trigonal Cd3Hg3S2Se4 (#156), substitutional phosphorus impurity at the selenium site (site 2 of 4), site fraction 1/12 by GGA-PBEsol (remark: doubtful: it includes the strain energy of another functional's geometry) -> substitution energy 1.3 eV
Janus SnSSe (P3m1), sheet, 4 layers by r²SCAN -> mean electron mass 0.36 m_e
monoclinic Ga2Al3P2As3 (#8), (010) surface, 4.0 Å thick layer by LDA -> ionization energy 5.7 eV
trigonal RuCoRh (#156) by LAK -> net moment 0.8 μB/atom